Computed values

Crystal & Symmetry & Case & Method & WF [eV] \\
\hline
GaFe$_{3}$Ge$_{2}$(0001) & P6/mmm & terminated by 2 Ge, with Fe$_{3}$Ga beneath & DFT (r2SCAN) & 5.03 \\
Rh$_{2}$Mg$_{5}$(10-11) & P6$_{3}$/mmc & Mg-terminated, with Mg and 2 Rh beneath & DFT (r2SCAN) & 3.46 \\
Ga$_{4}$Mo(100) & Im-3m & terminated by a half layer of Mo, with 4 Ga beneath & DFT (r2SCAN) & 3.12 \\
AuCu$_{3}$Ba$_{2}$Sb$_{4}$(001) & P-4m2 & Cu-terminated, with 2 Sb beneath & DFT (r2SCAN) & 4.33 \\
SnVNi$_{2}$(10-1) & C2/m & terminated by a half layer of Ni, with VSn beneath & DFT (r2SCAN) & 4.45 \\
CoGdSi$_{3}$(100) & I4mm & CoGdSi3-terminated, with CoGdSi3 beneath & DFT (r2SCAN) & 4.12 \\
RuV$_{8}$(310) & I4/mmm & terminated by 3 V, with V$_{2}$Ru beneath & DFT (r2SCAN) & 3.84 \\
InPd$_{2}$La(0001) & P6$_{3}$/mmc & terminated by a half layer of Pd, with La beneath & DFT (r2SCAN) & 3.33 \\
half-Heusler PtYSb(311) & - & Y-terminated, with Sb beneath & DFT (r2SCAN) & 2.80 \\
Sc7Ga3N2 & Cmmm & (010) surface, ending in Sc over Ga & DFT (r2SCAN) & 3.32 \\
PdBi$_{3}$O$_{7}$(001) & C222$_{1}$ & terminated by 2 O, with BiPd beneath & DFT (r2SCAN) & 5.38 \\
Ru$_{4}$YP$_{12}$(211) & Im-3 & P-terminated, with P, P, P and Ru$_{2}$P$_{2}$ beneath & DFT (r2SCAN) & 5.01 \\